DFT results

Crystal  System  Functional  Remark  Result
amorphous La2Si2O7  one H2O molecule, at one cell's bottleneck, centred 1.57 Å from the nearest atom of the undisturbed glass, closest contact H to O 1.39 Å  transition-state theory on r²SCAN+rVV10  not checked against measurements; a learned potential made the glass; bonds of the glass change; for the intact gas, which may also react with the glass; what the saddle joins is unconfirmed; the barrier is only a lower bound for its path; a lower path may be missing; uncertain by an order of magnitude or more; a real film may be far more permeable  common logarithm of that cell's permeation coefficient in mol/(m s Pa) for a dilute gas at 200 °C -24.2; common logarithm of that cell's permeation coefficient in mol/(m s Pa) for a dilute gas at 400 °C -21.8; common logarithm of that cell's permeation coefficient in mol/(m s Pa) for a dilute gas at 900 °C -19.2
amorphous Zr₂Al₂O₇ network  one Ne atom, at one cell's bottleneck, in a ring of 2 Al, 3 Zr and 5 O atoms, centred 1.5 Å from the nearest atom of the undisturbed glass, closest contact Ne to O 2.22 Å  transition-state theory on r²SCAN+rVV10  not checked against measurements; a learned potential made the glass; bonds of the glass change; uncertain by an order of magnitude or more; a real film may be far more permeable  common logarithm of that cell's permeation coefficient in mol/(m s Pa) for a dilute gas at 25 °C -70.4; common logarithm of that cell's permeation coefficient in mol/(m s Pa) for a dilute gas at 200 °C -49.6; common logarithm of that cell's permeation coefficient in mol/(m s Pa) for a dilute gas at 400 °C -39.0